DFT results

BeTe (space group R3̄m)
functional: r²SCAN+rVV10
mean Bader basin volume (Be): 2.9 Å³
mean Bader basin volume (Te): 44.2 Å³

Sn₃MgLa₅ (space group P6₃/mcm)
functional: DFT-r2SCAN
mean Bader basin volume (La): 27.2 Å³
mean Bader basin volume (Mg): 24.5 Å³
mean Bader basin volume (Sn): 42.3 Å³

Zn₂Ca₂I (space group P6₃/mmc)
functional: r²SCAN+rVV10
mean Bader basin volume (Ca): 15.9 Å³
mean Bader basin volume (Zn): 27.1 Å³
mean Bader basin volume (I): 49.8 Å³

Ag₄Zr₃ (space group I4/mmm)
functional: DFT-r2SCAN
mean Bader basin volume (Zr): 17.3 Å³
mean Bader basin volume (Ag): 20.9 Å³

AlPd₂Ba (space group Pmmn)
functional: DFT-r2SCAN
mean Bader basin volume (Ba): 28.9 Å³
mean Bader basin volume (Pd): 27.3 Å³
mean Bader basin volume (Al): 12.2 Å³

La₅Ge₃S (space group P6₃/mcm)
functional: DFT-r2SCAN
mean Bader basin volume (La): 24.6 Å³
mean Bader basin volume (Ge): 36.3 Å³
mean Bader basin volume (S): 24.5 Å³

Al₃PtSc₂ (space group R3̄m)
functional: DFT-r2SCAN
mean Bader basin volume (Sc): 12.0 Å³
mean Bader basin volume (Pt): 33.4 Å³
mean Bader basin volume (Al): 15.4 Å³

Al₂U₃Si₃ (space group I4cm)
functional: DFT-r2SCAN
mean Bader basin volume (U): 22.2 Å³
mean Bader basin volume (Al): 13.3 Å³
mean Bader basin volume (Si): 24.1 Å³

Sn₂Pd₉Ti (space group P4/mmm)
functional: DFT-r2SCAN
mean Bader basin volume (Ti): 9.6 Å³
mean Bader basin volume (Pd): 16.3 Å³
mean Bader basin volume (Sn): 15.5 Å³

Bi₂PtPd₉ (space group P4/mmm)
functional: DFT-r2SCAN
mean Bader basin volume (Pd): 15.9 Å³
mean Bader basin volume (Pt): 17.7 Å³
mean Bader basin volume (Bi): 18.3 Å³

Na2Ag3OsO6 (space group C2/m)
functional: DFT-r2SCAN
mean Bader basin volume (Na): 7.6 Å³
mean Bader basin volume (Ag): 21.1 Å³
mean Bader basin volume (Os): 9.4 Å³
mean Bader basin volume (O): 13.6 Å³

Fe3Ir4Al8 (space group Pm-3m)
functional: DFT-r2SCAN
mean Bader basin volume (Fe): 14.2 Å³
mean Bader basin volume (Ir): 29.6 Å³
mean Bader basin volume (Al): 5.0 Å³